Calculated properties

| crystal | symmetry | system | method | remark | result |
|---|---|---|---|---|---|
| InAg2F5 | No. 63 | - | DFT-r2SCAN | doubtful | directional harmonic mean hole mass ⟨1/mh*⟩⁻¹ 3.719 m_e |
| ordered WS1.5Se0.5 | No. 8 | (100) biaxial strain, ε = -1.2% | GFN1-xTB (tight binding) | doubtful: it relaxed to a cell whose proportions differ from the given one's by over 8% | directional harmonic mean hole mass ⟨1/mh*⟩⁻¹ 0.693 m_e; strain energy 3.678 meV/atom; mean in-plane stress σ∥ (positive = tensile) -2.893 GPa |
| CCl2F3I | No. 64 | -1.2% strain applied along the [001] axis | rVV10 | - | directional harmonic mean hole mass ⟨1/mh*⟩⁻¹ 1.297 m_e; strain energy 0.035 meV/atom; uniaxial stress (+ tensile, − compressive) -0.086 GPa |
| SnZrCa2O6 | No. 25 | - | DFT-PBEsol | doubtful | directional harmonic mean hole mass ⟨1/mh*⟩⁻¹ 1.593 m_e |
| TiSiO4 | No. 4 | - | DFT-PBEsol | doubtful | directional harmonic mean hole mass ⟨1/mh*⟩⁻¹ 2.637 m_e |
| ZnCdMgSe3 | No. 186 | under an applied pressure of 1.5 GPa | DFT-PBEsol | - | directional harmonic mean hole mass ⟨1/mh*⟩⁻¹ 0.325 m_e; median energy of optical transitions 5.274 eV |
| PbCuLa3S7 | No. 173 | - | DFT-r2SCAN | - | directional harmonic mean hole mass ⟨1/mh*⟩⁻¹ 1.328 m_e; G_Hill 20.94 GPa; Hill-averaged Young's modulus 54.99 GPa; elastic tensor component C11 100.3 GPa; elastic tensor component C12 33.22 GPa |
| NiCs2BrCl5 | No. 107 | (001) biaxial strain, ε = -1.2% | DFT-HSE06 | doubtful | directional harmonic mean hole mass ⟨1/mh*⟩⁻¹ 1.816 m_e |
| Mg2Ge2BiSb3 | No. 5 | - | AK13 | - | directional harmonic mean hole mass ⟨1/mh*⟩⁻¹ 0.163 m_e |
| Al3GaMg2O8 | No. 160 | (10-10) biaxial strain, ε = -1.2% | DFT-r2SCAN | doubtful | directional harmonic mean hole mass ⟨1/mh*⟩⁻¹ 2.262 m_e |
| GaInS3 | No. 36 | -0.5% strain applied along the [001] axis | r2SCAN+D3(BJ) | - | directional harmonic mean hole mass ⟨1/mh*⟩⁻¹ 0.807 m_e; strain energy 0.225 meV/atom; uniaxial stress (+ tensile, − compressive) -0.595 GPa |
| CaTl2Se2O8 | R-3m | - | vdW-DF-cx | doubtful | directional harmonic mean hole mass ⟨1/mh*⟩⁻¹ 2.318 m_e |
| GaInLi2Se4 | No. 121 | - | optB88-vdW | - | directional harmonic mean hole mass ⟨1/mh*⟩⁻¹ 0.322 m_e |
| Al2Li2SeS3 | No. 38 | P1 atomic arrangement with 50% mixed pairs | optB88-vdW | doubtful | directional harmonic mean hole mass ⟨1/mh*⟩⁻¹ 1.390 m_e |
| Be2Mg2CsAs3 | No. 47 | - | DFT-r2SCAN | - | directional harmonic mean hole mass ⟨1/mh*⟩⁻¹ 0.420 m_e |
| wurtzite-derived Zn2PN3 | - | +1.2% strain applied along the [100] axis | DFT-PBEsol | - | directional harmonic mean hole mass ⟨1/mh*⟩⁻¹ 0.839 m_e; strain energy 1.206 meV/atom; uniaxial stress (+ tensile, − compressive) 3.215 GPa |
| AlGa4BP6 | No. 156 | - | MGGAC | - | directional harmonic mean hole mass ⟨1/mh*⟩⁻¹ 0.304 m_e |
| Al8GaInAs4P6 | No. 6 | +1.5% (001) biaxial strain, out-of-plane dimension fixed | DFT-PBEsol | - | directional harmonic mean hole mass ⟨1/mh*⟩⁻¹ 0.258 m_e; strain energy 5.672 meV/atom; mean in-plane stress σ∥ (positive = tensile) 2.729 GPa |
| Mg2InVO6 | R3 | - | DFT-PBEsol | - | directional harmonic mean hole mass ⟨1/mh*⟩⁻¹ 1.201 m_e; G_Hill 67.44 GPa; Hill-averaged Young's modulus 174.4 GPa; elastic tensor component C11 268.0 GPa; elastic tensor component C12 120.8 GPa |
| ordered Al0.75Ga0.25O | No. 5 | (001) biaxial strain, ε = -2% | MS2 | - | directional harmonic mean hole mass ⟨1/mh*⟩⁻¹ 1.024 m_e |
| C6H9N3S2 | No. 4 | (001) biaxial strain, ε = -1.2% | r2SCAN-L | doubtful | directional harmonic mean hole mass ⟨1/mh*⟩⁻¹ 8.589 m_e |
| MnCaBaO4 | No. 107 | +1.5% strain applied along the [001] axis | DFT-r2SCAN | doubtful | directional harmonic mean hole mass ⟨1/mh*⟩⁻¹ 1.358 m_e |
| AlGaIn4As6 | No. 8 | - | DFT-r2SCAN | - | directional harmonic mean hole mass ⟨1/mh*⟩⁻¹ 0.083 m_e |
| cubic pyrochlore Ta2Ca2O7 | - | -0.8% strain applied along the [111] axis | DFT-PBEsol | - | directional harmonic mean hole mass ⟨1/mh*⟩⁻¹ 1.617 m_e; strain energy 0.801 meV/atom; uniaxial stress (+ tensile, − compressive) -2.188 GPa |